DFT results

Crystal  Symmetry  Theory  Result
Ba2AgInO4  P4/mmm  r2SCAN  number of electrons in occupied 5p states per In atom 0.7; normalized first moment of the occupied In 5p projected density of states about the VBM -3.58 eV; number of electrons in occupied 2p states per O atom 5.2; normalized first moment of the occupied O 2p projected density of states about the VBM -1.98 eV
Ba2Au3Ga4Ge  P-4m2  r2SCAN  number of electrons in occupied 4p states per Ga atom 2.4; centroid of the occupied Ga 4p PDOS (EF = 0) -2.96 eV; number of electrons in occupied 4s states per Ge atom 1.5; centroid of the occupied Ge 4s PDOS (EF = 0) -8.08 eV; number of electrons in occupied 4p states per Ge atom 2.9; centroid of the occupied Ge 4p PDOS (EF = 0) -3.15 eV
HfZr4  Imma  r2SCAN  number of electrons in occupied 5d states per Hf atom 2.9; centroid of the occupied Hf 5d PDOS (EF = 0) -1.46 eV; number of electrons in occupied 4d states per Zr atom 3.1; centroid of the occupied Zr 4d PDOS (EF = 0) -1.44 eV
Ni3PtTe8  C2/m  r2SCAN+rVV10  number of electrons in occupied 5p states per Te atom 4.2; centroid of the occupied Te 5p PDOS (EF = 0) -3.68 eV
USiSe  I4/mmm  r2SCAN  number of electrons in occupied 6d states per U atom 2.7; number of electrons in occupied 5f states per U atom 2.9; centroid of the occupied U 5f PDOS (EF = 0) -0.73 eV; number of electrons in occupied 3p states per Si atom 2.5; centroid of the occupied Si 3p PDOS (EF = 0) -2.44 eV; number of electrons in occupied 4p states per Se atom 4.3
La2Mg4RuPt  Amm2  r2SCAN  number of electrons in occupied 5d states per La atom 2.6; centroid of the occupied La 5d PDOS (EF = 0) -1.98 eV; number of electrons in occupied 4f states per La atom 0.2; centroid of the occupied La 4f PDOS (EF = 0) -1.57 eV; number of electrons in occupied 4d states per Ru atom 7.8; centroid of the occupied Ru 4d PDOS (EF = 0) -1.87 eV
Y6BiO12  R-3  r2SCAN  number of electrons in occupied 2p states per O atom 4.9; normalized first moment of the occupied O 2p projected density of states about the VBM -1.64 eV
A15 Ta3Sb  -  r2SCAN  number of electrons in occupied 5d states per Ta atom 4.2; centroid of the occupied Ta 5d PDOS (EF = 0) -2.15 eV; number of electrons in occupied 5s states per Sb atom 1.4; centroid of the occupied Sb 5s PDOS (EF = 0) -11.12 eV; number of electrons in occupied 5p states per Sb atom 3.4; centroid of the occupied Sb 5p PDOS (EF = 0) -4.74 eV
ZrRhPtCu  Pmmm  r2SCAN  number of electrons in occupied 3d states per Cu atom 9.7; centroid of the occupied Cu 3d PDOS (EF = 0) -3.47 eV
KNpF4  Cmmm  r2SCAN+U  number of electrons in occupied 3p states per K atom 6.0; normalized first moment of the occupied K 3p projected density of states about the VBM -13.46 eV; number of electrons in occupied 6d states per Np atom 0.9; normalized first moment of the occupied Np 6d projected density of states about the VBM -6.34 eV; number of electrons in occupied 5f states per Np atom 4.2; normalized first moment of the occupied Np 5f projected density of states about the VBM -0.16 eV
Ni5Pt7  Pmmm  r2SCAN  number of electrons in occupied 3d states per Ni atom 8.7; centroid of the occupied Ni 3d PDOS (EF = 0) -2.20 eV; number of electrons in occupied 5d states per Pt atom 9.0; centroid of the occupied Pt 5d PDOS (EF = 0) -3.72 eV
La2MgZnSe5  Cmc21  r2SCAN  number of electrons in occupied 5d states per La atom 1.8; number of electrons in occupied 4f states per La atom 0.2; normalized first moment of the occupied La 4f projected density of states about the VBM -1.58 eV; number of electrons in occupied 3d states per Zn atom 10; normalized first moment of the occupied Zn 3d projected density of states about the VBM -6.57 eV; number of electrons in occupied 4p states per Se atom 4.9
Cr3H9S2O15  P1  r2SCAN+U+rVV10  number of electrons in occupied 2p states per O atom 4.9; normalized first moment of the occupied O 2p projected density of states about the VBM -4.18 eV
InGaTeO6  P-31c  r2SCAN  number of electrons in occupied 5s states per In atom 0.5; normalized first moment of the occupied In 5s projected density of states about the VBM -5.11 eV; number of electrons in occupied 5p states per In atom 0.7; normalized first moment of the occupied In 5p projected density of states about the VBM -3.45 eV; number of electrons in occupied 4s states per Ga atom 0.5; normalized first moment of the occupied Ga 4s projected density of states about the VBM -5.59 eV
PdPt9Sn2  P4/mmm  r2SCAN  number of electrons in occupied 5p states per Sn atom 2.5; centroid of the occupied Sn 5p PDOS (EF = 0) -5.33 eV
La2Pt3Ga4Sn  P-4m2  r2SCAN  number of electrons in occupied 5p states per Sn atom 2.6; centroid of the occupied Sn 5p PDOS (EF = 0) -3.82 eV